Calculated properties

Ti3Ag [No. 223], -3% biaxial strain in the (001) plane, other dimensions held by EAM (force field) (remark: without LO-TO splitting) → highest phonon wavenumber at q = 0 (without LO–TO splitting) 429 1/cm